DFT results

formula, case, functional, Rh-P distance in the transition state (breaking bond) [Å], magnitude of the transition state's imaginary frequency (rigid slab) [cm-1], net Bader charge on the adsorbate in the transition state [e], zero-point correction to the forward barrier [eV]
the reaction RhCl(PF3)* → RhCl* + PF3* on Rh(111) precovered with 4.0 CO per nm², 1.01 nm² cell, rev-vdW-DF2, 3.14, 42, -0.06, -0.01
splitting of RhH(PF₃)₄* into RhH(PF₃)₃* + PF₃* on the mixed aluminum/rhodium-terminated RhAl(110) surface, -, rev-vdW-DF2, 3.06, 69, -0.32, -0.08